Compound, Symmetry, Case, Functional, Remark, Result
La2AgZn4Ge3, P-4m2, "neutral V_Zn (site 1 of 3), 30-atom host supercell", optB88-vdW, -, electronic DOS in a window of about ±0.4 eV centered on the Fermi energy 0.347 states/eV per atom
VW4O12, I4/mmm, "neutral v_O (2-fold site), 34-atom host supercell", DFT (PBEsol), -, electronic DOS in a window of about ±0.4 eV centered on the Fermi energy 0.279 states/eV per atom; DOS spin polarization near EF 2.96 %; net μ_spin per cell 1.994 Bohr magnetons; largest local spin magnetic moment μ_spin 1.722 Bohr magnetons
EuZnCuGa2, I212121, -, HISS, -, electronic DOS in a window of about ±0.4 eV centered on the Fermi energy 0.354 states/eV per atom; DOS spin polarization near EF -1.93 %; largest local spin magnetic moment μ_spin 6.960 Bohr magnetons
Sc2Se, P-3m1, "neutral V_Sc, 27-atom host supercell", DFT (r2SCAN), -, electronic DOS in a window of about ±0.4 eV centered on the Fermi energy 0.995 states/eV per atom
PtPd3Sb, C2/m, "neutral Pt vacancy, 30-atom cell", DFT (r2SCAN), -, electronic DOS in a window of about ±0.4 eV centered on the Fermi energy 0.605 states/eV per atom
FeZnSnO4, Imma, "neutral Fe_Sn, 28-atom host supercell", DFT (r2SCAN), -, electronic DOS in a window of about ±0.4 eV centered on the Fermi energy 0.184 states/eV per atom; DOS spin polarization near EF -96.76 %; net μ_spin per cell 22.02 Bohr magnetons; largest local spin magnetic moment μ_spin 3.779 Bohr magnetons
Mn3Ir4Ga, Pmmm, "neutral He_i, 32-atom host supercell", DFT (PBEsol), doubtful, electronic DOS in a window of about ±0.4 eV centered on the Fermi energy 0.614 states/eV per atom; DOS spin polarization near EF 10.01 %; net μ_spin per cell 13.42 Bohr magnetons; largest local spin magnetic moment μ_spin 2.866 Bohr magnetons
rock-salt scandium monosulphide, -, -, TM, -, electronic DOS in a window of about ±0.4 eV centered on the Fermi energy 0.539 states/eV per atom
BaCaZn2Sn2, Cm, -, BEEF-vdW, -, electronic DOS in a window of about ±0.4 eV centered on the Fermi energy 0.269 states/eV per atom
SrLaRu2Ge2, P4mm, "Ba_La, 1 out of 4", HSEsol, -, electronic DOS in a window of about ±0.4 eV centered on the Fermi energy 0.456 states/eV per atom
NiAs-type PtSn, P63/mmc, "Si substituting for Pt, 1 in 16", DFT (LDA), -, electronic DOS in a window of about ±0.4 eV centered on the Fermi energy 0.406 states/eV per atom
Mg2Pt3Si, R-3m, -, LAK, -, electronic DOS in a window of about ±0.4 eV centered on the Fermi energy 0.246 states/eV per atom